Calculated properties

## Sr2SeS [P4/mmm]
PBEsol results
remark: doubtful: it includes the strain energy of another functional's geometry
energy relative to the composition-weighted average of SrS and SrSe in their Fm-3m forms: 14.15 meV atom⁻¹